CoP3 (Im-3) by PET-OMat, Reuss's bound at 300 K, on a structure that the potential relaxed and DFT didn't → compression modulus 146 GPa; vs experimental value: bulk modulus = 152 GPa (skutterudite)
gold (No. 225) by revPBE → compression modulus 126 GPa; vs experimental value: bulk modulus = 180 GPa (fcc)